{"formula": "cubic Cr2Al3Y3O12", "sg": "Ia-3d, no. 230", "xc": "r2SCAN+U", "volume [Å3/atom]": 11}
{"formula": "orthorhombic Pd5SrSi2", "sg": "Immm, no. 71", "xc": "DFT-r2SCAN", "volume [Å3/atom]": 17}
{"formula": "tetragonal ZnNi6Ta", "sg": "P4/mmm, no. 123", "xc": "DFT-r2SCAN", "volume [Å3/atom]": 11}
{"formula": "La6OsO12", "sg": "R-3", "xc": "DFT-r2SCAN", "volume [Å3/atom]": 16}